Computed values

At the HSE03 level, W2RuPt [P4/mmm] shows a calculated electronic band gap of 0.0 eV. According to PBEsol, YCrCo6 [P4/mmm, tetragonal] (remark: doubtful) has a D(E) averaged from about 0.2 eV below to about 0.2 eV above E_F of 1.167 states/eV per atom, a spin polarisation near the Fermi level of -65.21 %, a highest spin magnetic moment among all atomic sites of 1.255 μ_B, a magnetocrystalline anisotropy energy (positive for an easy axis) of -0.101 meV/atom, a MAE per unit volume (positive for easy-axis anisotropy) of -1.359 MJ/m³ and an orbital part of the moment on the most strongly magnetic element of 0.002 μ_B. According to WC, YAgCuPb [F-43m, cubic] has a D(E) averaged from about 0.2 eV below to about 0.2 eV above E_F of 0.335 states/eV per atom and an average Fermi velocity of 8.499 10⁵ m/s. According to LDA, NbMnRuGa [F-43m, cubic] (-4.5% isotropic strain within the (001) plane) has an atomic volume of 13 Å³/atom. According to PBEsol+DMFT, MnGa2PO8 [Cmmm] has a highest long-lived on-site d-electron moment in the paramagnetic (PM) phase of 2.534 μ_B and a largest instantaneous d-shell magnetic moment of 2.883 μ_B. According to r²SCAN, chalcopyrite CdGeP2 [I-42d, tetragonal] has a calculated electronic band gap of 1.2 eV. Experimentally, it has a band gap of 1.8 eV (0 K). According to r²SCAN+SOC, Hf3TiRh4As4 [Pm] (on the lattice of Hf3TiRh4Si4) (remark: doubtful: the average over energy may be far from the value at the Fermi level itself, and can even change the other way) has a D(E) averaged from about 0.4 eV below to about 0.4 eV above E_F of 0.266 states/eV per atom. According to MACE-MPA-0 (machine-learned potential), Ta2Co7 [C2/m] has a lowest zone-center optical phonon frequency (negative if imaginary) of 76.55 1/cm. According to PBEsol, VSe [Cmcm] has a lattice parameter along the a axis of 3.786 Å, a lattice parameter b of 5.969 Å, a c-axis length of 5.947 Å, a ρ of 6.421 g/cm^3, an average nearest-neighbor distance of 2.556 Å and a shortest bond length from V to its first coordination sphere of 2.556 Å. According to HSE06, KSbF6 [R-3, rhombohedral] has a c13 of 6.08 GPa, a c33 of 19.56 GPa, a c44 of 6.15 GPa, a ν (Hill average) of 0.323, a longitudinal wave speed c_L in a polycrystal of 2.280 km s⁻¹ and a v_t (polycrystal) of 1.167 km s⁻¹. According to SevenNet-0 (machine-learned potential), VNbFe4 [F-43m, cubic] has an atomic volume of 12 Å³/atom. At the r²SCAN+SOC level, SrMgAg2In2 [P-3m1, trigonal] (+1% isotropic strain within the (0001) plane) shows an atomic volume of 25 Å³/atom. According to mBEEF, FePt3 [I4/mmm, tetragonal] has a D(E) averaged from about 0.2 eV below to about 0.2 eV above E_F of 0.908 states/eV per atom, an average Fermi velocity of 2.991 10⁵ m/s, a spin polarisation near the Fermi level of -4.03 % and a highest spin magnetic moment among all atomic sites of 3.424 μ_B. In the lab, FePt3 (Cu3Au type, Pm-3m) shows an ordered moment of 3.3 μB (for Fe, 0 K, saturation moment). At the r²SCAN level, Ag3Rh3Cu6Al4 [Cm, monoclinic] shows a K_0 of 151 GPa. According to HSEsol, NiAg5In4 [C2/m] (+1.2% biaxial strain in the (001) plane) (remark: doubtful) has a ΔE vs. the undeformed cell of 1.963 meV/atom. At the PET-OMat-S (machine-learned potential) level, Fe2Co2Pt4Ni5 [Cm, monoclinic] shows a lowest zone-center optical phonon frequency (negative if imaginary) of 84.67 1/cm. According to PBEsol, ordered Cd0.4Hg0.6Te [R3m, rhombohedral] has a formation energy from the elements of -0.2 eV/atom. At the r²SCAN0 level, ordered MgIn1.5Ga0.5O4 [R-3m, rhombohedral] shows a calculated minimum direct band gap of 4.867 eV. According to HSE06, Hf2NbGa2 [P4/mbm, tetragonal] has a K_0 of 143 GPa. According to LDA, SrTiPb2O6 [F-43m, cubic] has a calculated minimum direct band gap of 1.992 eV. At the r²SCAN-L level, FePt6Ag [P4/mmm, tetragonal] (remark: doubtful: it includes the strain energy of another functional's geometry) shows a formation energy from the elements of -0.1 eV/atom. At the PBEsol level, Ta2NiSi2 [P4/mbm, tetragonal] shows an atomic volume of 14 Å³/atom. According to r²SCAN, Co3NiGe4 [Pm, monoclinic] has a calculated electronic band gap of 0.0 eV. At the MACE-MPA-0 (machine-learned potential) level, Pb3Mg2Se5 [R-3m, rhombohedral] shows an atomic volume of 26 Å³/atom.